First-principles data

Ru substituting for Ni at the (111) twin boundary in MnP-type NiSi, 0.88 solute atoms per nm²; RPBE (remark: not checked against measurements); segregation energy at the most favourable site relative to the corresponding bulk NiSi site, negative if bound: -0.24 eV